wet-etch step in which H<sub>3</sub>PO<sub>4</sub> in water breaks the Y-O bond of the Y<sub>2</sub>O<sub>3</sub> cluster model YCl<sub>2</sub>(H<sub>2</sub>O)-OY(OH)<sub>2</sub>(H<sub>2</sub>O), 3 further explicit waters, etchant at 1 mol/L, a path on which the metal first binds the new group; ωB97M-V/SMD//B3LYP-D4 (remark: this method missed its lab check; the metal has fewer neighbors than in many solids, so may react far more easily than its film; the metal may hold too few waters; ωB97M-V's barriers on metals are below measured ones; forms with a further bridge, which can be much lower, were left out); gas-phase electronic component of the free-energy barrier at 25 °C: -96.9 kJ mol⁻¹; continuum solvation contribution to the Gibbs energy of activation at 25 °C: 148.6 kJ mol⁻¹; zero-point energy contribution to the Gibbs free energy of activation at 25 °C: -5.2 kJ mol⁻¹; finite-temperature enthalpy correction to the Gibbs free energy barrier (without ZPVE) at 25 °C: -1.1 kJ mol⁻¹; −TΔ‡S (25 °C): 2.8 kJ mol⁻¹
aqueous cleavage of the In-O bond of [In(OH)3-OSi(OH)3]⁻ (a cluster model of a silicate of In) by H2O2 (keeping its O-O bond), 3 further explicit waters, etchant at 1 mol/L, a path on which the metal first binds the new group; ωB97M-V/SMD//B3LYP-D4 (remark: this method missed its lab check; the metal has fewer neighbors than in many solids, so may react far more easily than its film; the metal may hold too few waters; ωB97M-V's barriers on metals are below measured ones; forms with a further bridge, which can be much lower, were left out); gas-phase electronic component of the free-energy barrier at 25 °C: 72.9 kJ mol⁻¹; continuum solvation contribution to the Gibbs energy of activation at 25 °C: -16.2 kJ mol⁻¹; zero-point energy contribution to the Gibbs free energy of activation at 25 °C: -19.4 kJ mol⁻¹; finite-temperature enthalpy correction to the Gibbs free energy barrier (without ZPVE) at 25 °C: -0.9 kJ mol⁻¹; −TΔ‡S (25 °C): 2.1 kJ mol⁻¹
aqueous cleavage of the Si-O bond of Si(OSi(OH)3)2F-OSi(OH)3 (a cluster model of SiO2) by HF2⁻, 3 further explicit waters, etchant at 1 mol/L, associative path; ωB97M-V/SMD//B3LYP-D4 (remark: this method missed its lab check); gas-phase electronic component of the free-energy barrier at 25 °C: 81.2 kJ mol⁻¹; continuum solvation contribution to the Gibbs energy of activation at 25 °C: -36.4 kJ mol⁻¹; zero-point energy contribution to the Gibbs free energy of activation at 25 °C: 0.7 kJ mol⁻¹; finite-temperature enthalpy correction to the Gibbs free energy barrier (without ZPVE) at 25 °C: -4.8 kJ mol⁻¹; −TΔ‡S (25 °C): 11.4 kJ mol⁻¹
aqueous cleavage of the Si-O bond of Si(OH)3-OSO2OH (a cluster model of SiO2 in sulfuric acid) by water (helped by H3PO4), 3 further explicit waters, etchant at 1 mol/L, associative path; ωB97M-V/SMD//B3LYP-D4 (remark: this method missed its lab check); gas-phase electronic component of the free-energy barrier at 25 °C: 38.6 kJ mol⁻¹; continuum solvation contribution to the Gibbs energy of activation at 25 °C: -5.7 kJ mol⁻¹; zero-point energy contribution to the Gibbs free energy of activation at 25 °C: 3.5 kJ mol⁻¹; finite-temperature enthalpy correction to the Gibbs free energy barrier (without ZPVE) at 25 °C: -3.1 kJ mol⁻¹; −TΔ‡S (25 °C): 5.8 kJ mol⁻¹
aqueous cleavage of the Ge-Ge bond of GeH3-GeH3 (a cluster model of germanium) by OH⁻, 3 further explicit waters, etchant at 1 mol/L, direct path with no adduct; ωB97M-V/SMD//B3LYP-D4 (remark: this method missed its lab check; ωB97M-V's barriers for Ge and SiGe are far above those from measured etch rates); gas-phase electronic component of the free-energy barrier at 25 °C: -1.5 kJ mol⁻¹; continuum solvation contribution to the Gibbs energy of activation at 25 °C: 64.0 kJ mol⁻¹; zero-point energy contribution to the Gibbs free energy of activation at 25 °C: -4.1 kJ mol⁻¹; finite-temperature enthalpy correction to the Gibbs free energy barrier (without ZPVE) at 25 °C: -0.1 kJ mol⁻¹; −TΔ‡S (25 °C): 46.5 kJ mol⁻¹
aqueous cleavage of the In-N bond of [In(OH)3-NH2]⁻ (a cluster model of InN in an alkali) by acid hydrolysis with H3O⁺, 3 further explicit waters, etchant at 1 mol/L, hydrolysis; ωB97M-V/SMD//B3LYP-D4 (remark: this method missed its lab check; the metal has fewer neighbors than in many solids, so may react far more easily than its film; the metal may hold too few waters; ωB97M-V's barriers on metals are below measured ones); gas-phase electronic component of the free-energy barrier at 25 °C: 8.7 kJ mol⁻¹; continuum solvation contribution to the Gibbs energy of activation at 25 °C: 44.5 kJ mol⁻¹; zero-point energy contribution to the Gibbs free energy of activation at 25 °C: -7.1 kJ mol⁻¹; finite-temperature enthalpy correction to the Gibbs free energy barrier (without ZPVE) at 25 °C: 0.0 kJ mol⁻¹; −TΔ‡S (25 °C): -1.2 kJ mol⁻¹
H<sub>2</sub>PO<sub>4</sub>⁻-mediated Hf–O bond scission in the HfO<sub>2</sub> model cluster Hf(OH)<sub>3</sub>-OHf(OH)<sub>3</sub> in water, 3 further explicit waters, etchant at 1 mol/L, a path on which the metal first binds the new group; ωB97M-V/SMD//B3LYP-D4 (remark: this method missed its lab check; the metal has fewer neighbors than in many solids, so may react far more easily than its film; the metal may hold too few waters; ωB97M-V's barriers on metals are below measured ones; forms with a further bridge, which can be much lower, were left out); gas-phase electronic component of the free-energy barrier at 25 °C: 117.7 kJ mol⁻¹; continuum solvation contribution to the Gibbs energy of activation at 25 °C: -53.7 kJ mol⁻¹; zero-point energy contribution to the Gibbs free energy of activation at 25 °C: 2.7 kJ mol⁻¹; finite-temperature enthalpy correction to the Gibbs free energy barrier (without ZPVE) at 25 °C: -5.9 kJ mol⁻¹; −TΔ‡S (25 °C): 12.3 kJ mol⁻¹
Si-Si scission by H2O(l) (Si model cluster: Si(SiH<sub>3</sub>)<sub>3</sub>-SiH<sub>3</sub>), 3 further explicit waters, in pure water, direct path with no adduct; ωB97M-V/SMD//B3LYP-D4 (remark: this method missed its lab check); gas-phase electronic component of the free-energy barrier at 25 °C: 194.3 kJ mol⁻¹; continuum solvation contribution to the Gibbs energy of activation at 25 °C: -78.2 kJ mol⁻¹; zero-point energy contribution to the Gibbs free energy of activation at 25 °C: -3.3 kJ mol⁻¹; finite-temperature enthalpy correction to the Gibbs free energy barrier (without ZPVE) at 25 °C: 1.3 kJ mol⁻¹; −TΔ‡S (25 °C): 41.3 kJ mol⁻¹